First-principles data

crystal; symmetry; system; functional; conduction band minimum below the vacuum level [eV]
orthorhombic ordered AlP0.2As0.8; Imm2; (100) face, 6.0 Å film; HSE06@PBE; 4.9